Calculated properties

Compound, Space group, Theory, Surface energy γ [J/m²]
LiCu2Zn2Al7 (001), P4/mmm, r²SCAN, 0.99